Simulation summary

According to rev-vdW-DF2, the reaction Mo(CH2CHCH2)Cp(CO)2* + O* → Mo(cyclo[CCHCHCHCH])(CH2CHCH2)(CO)2* + OH* on Mo(110) (remark: this method puts whole depositions too far uphill) has a reaction energy with each species adsorbed separately of 0.43 eV. At the optB88-vdW//r2SCAN+rVV10 level, the reaction aniline → NHPh* + H* (by N-H scission, with the H going to the surface's O) on Ru(0001) surface covered by a quarter monolayer of oxygen on hcp sites in a (2×2) pattern (1.01 nm² surface unit cell) (remark: not checked against measurements) shows a reaction energy to the adsorbed products, relative to the separated reactants of -0.83 eV. At the r2SCAN+rVV10 level, the reaction Ru(tmm)(CO)3 → Ru(tmm)(CO)2* + CO (Ru(tmm)(CO)3 = tricarbonyl(trimethylenemethane)ruthenium) on amorphous SiO2 functionalized with 4.1 Si-CH3 groups per square nanometer (1.45 nm² surface unit cell) (remark: not checked against measurements; may include the release of crowding strain; one patch of a glass that a learned potential made; the slab may have a lower form) shows a reaction energy to the adsorbed products, relative to the separated reactants of 0.94 eV, a ΔE, separated reactants → separated products of 1.16 eV and an energy cost of desorbing the volatile by-product of 0.21 eV.